gaseous SiCpF, name: (cyclopentadienyl)fluorosilicon | binary-encounter-Bethe (BEB) theory on Hartree-Fock orbitals with an ωB97M-V threshold (remark: this method missed its lab check) | peak total electron-impact ionization cross section: 14.4 Å²
gaseous SiEtCl2, name: dichloro(ethyl)silicon | binary-encounter-Bethe (BEB) theory on Hartree-Fock orbitals with an ωB97M-V threshold (remark: this method missed its lab check) | peak total electron-impact ionization cross section: 14.4 Å²
gaseous AsS2, name: arsenic disulfide | binary-encounter-Bethe (BEB) theory on G0W0 levels//ωB97X-D3(BJ) (remark: this method missed its lab check) | peak total electron-impact ionization cross section: 11.9 Å²
gaseous SiH(NH2)3, name: triaminosilane | binary-encounter-Bethe (BEB) theory on G0W0 levels//ωB97X-D3(BJ) (remark: this method missed its lab check) | peak total electron-impact ionization cross section: 12.1 Å²